Calculated properties

Mn3Fe4Co2Ni [Pmmm] | PBEsol+DMFT | theoretical Eg 0.00 eV
ZrNi2Al5(100) [I4/mmm, #139], film 6.0 angstroms in thickness | DFT-HSE06 | theoretical Eg 0.00 eV
Au6In3Sb2 [P21/c, #14] | HISS | theoretical Eg 0.00 eV
Pd3In [P63/mmc, #194] | HISS | theoretical Eg 0.00 eV